{"compound": "orthorhombic Ga₂GeO₅", "space_group": "Pnnm, no. 58", "system": "vanadium dopant on a Ge site, sublattice concentration 1/4", "method": "r2SCAN", "remark": "doubtful: differences from other cells or methods may come from unequal k-meshes, smearings or other settings", "maximum spin magnetic moment on a single atom [μB]": 0.786}